Ni6B5 (C2/c), (001) surface by the study of adsorption in HSE06+D4 (starting from r²SCAN's structures) -> hydrogen adsorption energy E_ads at the HSE06-D4 level -0.58 eV, E_ads of CO (HSE06+D4) -1.64 eV, HSE06-D4 adsorption energy of H relative to that of CO 1.05 eV
hexagonal BaNb16V9Cr12Si8 (P-6m2) by DFT-r2SCAN -> cell volume per atom 15 Å³ per atom
rhombohedral NaY2F7 (R-3m) by r²SCAN+U ΔSCF, scaled to measurement -> predicted lowest Ce³⁺ 4f → 5d excitation energy 4.15 eV
hexagonal BaHfTe2 (P63/mmc), (10-12)-oriented surface by r²SCAN+rVV10 -> surface energy γ 0.4 J/m^2
tetragonal Ti4MnCu3Cd2 (P4mm) by DFT-r2SCAN -> G 55 GPa, Young's modulus 143 GPa
Sc2Hf2ZrCoNi4Sn5 (C2) by DFT-r2SCAN -> ΔEf -0.6 eV/atom
orthorhombic Pt5Ga3 (Pmma) by DFT-r2SCAN -> G 56 GPa, Young's modulus 153 GPa
Hg3W4S8 (R3m) by DFT-r2SCAN -> calculated energy gap 1.4 eV